Simulation summary

planar-constrained hexagonal h-AlN with 16.7% of the cations replaced by Ca and 16.7% by Hf, pinned to the wurtzite polymorph's (0001) surface mesh, biaxial in-plane strain of +1%, cation disorder from a single Al32Ca8Hf8N48 SQS / HSE06 on r²SCAN+rVV10 geometries (remark: not checked against measurements) / highest filled level relative to the wurtzite film's (aligned at the anions): 0.44 eV / lowest empty level relative to the wurtzite film's (aligned at the anions): -0.59 eV